Calculated properties

Crystal; Space group; System; Theory; Remark; Result
WMo3Se4Te4; P-6m2; -; rev-vdW-DF2; -; theoretical HOMO-LUMO energy gap ΔEHL 0.028 eV
Au2Pb; C2/m; under +2.4% of biaxial strain in the (110) plane; PBEsol+D3(BJ); -; theoretical HOMO-LUMO energy gap ΔEHL 0.000 eV
BAlSb2; P-4m2; Zn substituting for B, 12.5% Zn; PBEsol+D3(BJ); -; theoretical HOMO-LUMO energy gap ΔEHL 0.000 eV
R8 Si; R-3; -; PBE0; -; theoretical HOMO-LUMO energy gap ΔEHL 0.000 eV
Si2GeSn; P3m1; neutral Si vacancy (next to 1 Ge and 3 Sn), 36-atom cell; DFT-PBE; -; theoretical HOMO-LUMO energy gap ΔEHL 0.000 eV
Mo3Te8W; Imm2; neutral missing Mo atom (v_Mo) (site 1 of 2), 24-atom simulation cell; optB88-vdW; -; theoretical HOMO-LUMO energy gap ΔEHL 0.000 eV
half-Heusler AsCoTi; -; neutral missing Ti atom (v_Ti), 24-atom simulation cell; mBJ; -; theoretical HOMO-LUMO energy gap ΔEHL 0.000 eV
GeSiSn; P3m1; neutral missing Ge atom (v_Ge) (next to 3 Ge and 1 Si), 36-atom simulation cell; DFT-PBE; -; theoretical HOMO-LUMO energy gap ΔEHL 0.000 eV
half-Heusler BiNiY; -; Se on the Bi site (Se_Bi), 1 of 8 replaced; WC; -; theoretical HOMO-LUMO energy gap ΔEHL 0.000 eV
AlSb; P3m1; neutral Al on the Sb site (Al_Sb), biaxially strained by +1% in the (0001) plane, cell of 36 atoms; AM05; -; theoretical HOMO-LUMO energy gap ΔEHL 0.000 eV
Pb5S4Se3Sn2; Imm2; -; r2SCAN+rVV10; -; theoretical HOMO-LUMO energy gap ΔEHL 0.055 eV
In3GaTe2Se2; P3m1; Bi substituting for Te (site 1 of 2), 1 in 8; rev-vdW-DF2; doubtful: the moment doesn't fit the electron count, so bands are partly filled on this k-mesh; theoretical HOMO-LUMO energy gap ΔEHL 0.000 eV
AsGaInN; P3m1; neutral missing As atom (v_As) (next to 4 In), 32-atom simulation cell; PBE+D3(BJ); -; theoretical HOMO-LUMO energy gap ΔEHL 0.000 eV
TiSiC2; P3m1; Fe substituting for Si (site 4 of 4), 1 in 12; DFT (r2SCAN); -; theoretical HOMO-LUMO energy gap ΔEHL 0.000 eV
GaAlBi2; P-4m2; neutral Al vacancy, 32-atom cell; DFT-PBE; -; theoretical HOMO-LUMO energy gap ΔEHL 0.000 eV
As3Ga4In2Sb3; P3m1; neutral As on the Sb site (As_Sb) (site 2 of 3), 36-atom simulation cell; PBE+D3; -; theoretical HOMO-LUMO energy gap ΔEHL 0.000 eV
HfSe4Zr; I-4m2; -; DFT (LDA); -; theoretical HOMO-LUMO energy gap ΔEHL 0.000 eV
SnSi3; P3m1; neutral Sn vacancy, 36-atom cell; DFT (LDA); -; theoretical HOMO-LUMO energy gap ΔEHL 0.000 eV
BeNaSb; P63/mmc; Ga on the Be site (Ga_Be), (0001)-oriented, in-plane biaxial strain of -1.6%, 1 of 8 sites doped; hybrid DFT (HSE06); -; theoretical HOMO-LUMO energy gap ΔEHL 0.000 eV
calcite CCaO3; -; Cl on the O site (Cl_O), 1 of 24 replaced; HSE06@PBE; -; "theoretical HOMO-LUMO energy gap ΔEHL 2.998 eV; total spin magnetic moment of the cell 1 μB; maximum spin magnetic moment on a single atom 0.242 μB"
Bi2CoO6Sn; R3; -; hybrid DFT (HSE06); -; "theoretical HOMO-LUMO energy gap ΔEHL 3.037 eV; maximum spin magnetic moment on a single atom 2.710 μB"
hexagonal Si2W; P6222; Mn on the W site (Mn_W), 1 of 9 replaced; hybrid DFT (HSE06); doubtful: the moment doesn't fit the electron count, so bands are partly filled on this k-mesh; "theoretical HOMO-LUMO energy gap ΔEHL 0.000 eV; total spin magnetic moment of the cell 1.75 μB; maximum spin magnetic moment on a single atom 2.840 μB"
PbSe5Sn4; I4/mmm; Cl on the Se site (Cl_Se) (next to 4 Pb and 2 Sn), dopant: Cl, 20%; TPSS; -; theoretical HOMO-LUMO energy gap ΔEHL 0.000 eV
O5TaV; P21/m; N on the O site (N_O) (site 2 of 5), dopant: N, 10%; hybrid DFT (HSE06); -; "theoretical HOMO-LUMO energy gap ΔEHL 0.000 eV; total spin magnetic moment of the cell 0.997 μB; maximum spin magnetic moment on a single atom 0.524 μB"